We ran r2SCAN+rVV10 on cubic CoSi<sub>2</sub>(110) covered by β-Ta<sub>2</sub>N(10-10) and found that its interfacial work of separation is 3.56 J/m2, its shortest film–substrate distance is 2.02 Å and its contact potential V<sub>c</sub> is -0.747 eV.
We ran r2SCAN+rVV10 on P63/mmc Ti3AlC2(0001) on Fm-3m TiC(100) and found that its interfacial work of separation is 3.88 J/m2, its shortest film–substrate distance is 2.18 Å and its contact potential V<sub>c</sub> is 0.187 eV.